Ta<sub>0.75</sub>Ho<sub>0.25</sub>B<sub>2</sub> (P6/mmm, no. 191), randomly mixed alloy; r²SCAN; mixing energy: -46.5 meV/atom; interaction parameter: -0.743 eV per shared site; density: 11.42 g/cm³; volume above Vegard's law: -1.4 %